Computed values

Fe_4 cluster adsorbed on Ti(0001), most stable configuration found, no reaction with the surface by DFT-PBEsol (remark: the same calculation in r2SCAN+rVV10 missed its lab check; includes a change of the slab's own moment; the program warned about an electronic state; the slab's magnetism may be an artefact; its magnetic state differs between methods) -> E_b = [n E_adatom/slab − E_cluster/slab − (n − 1) E_slab]/n 0.04 eV, energy per atom relative to the bulk metal 0.35 eV, mean adsorption energy per atom relative to free atoms (positive = exothermic) 5.30 eV, energy to split into supported clusters of 2 and 2 atoms 0.35 eV
gaseous CH2I2, name: diiodomethane by G0W0@ωB97X-D3(BJ)//ωB97X-D3(BJ) -> binding energy of occupied level 1, counted from the highest, with levels of like energy grouped 9.5 eV, binding energy of occupied level 2, counted from the highest, with levels of like energy grouped 9.9 eV, binding energy of occupied level 3, counted from the highest, with levels of like energy grouped 10.0 eV, binding energy of occupied level 4, counted from the highest, with levels of like energy grouped 10.2 eV, binding energy of occupied level 5, counted from the highest, with levels of like energy grouped 12.9 eV, binding energy of occupied level 6, counted from the highest, with levels of like energy grouped 13.8 eV